DFT results

We ran rev-vdW-DF2 on r2SCAN+rVV10 geometries on one Sn atom on free-standing monolayer 1H-WS2 with one W vacancy (remark: not checked against measurements; leaving the opening costs more) and found that its barrier to pass through the sheet from its deepest site is 1.71 eV.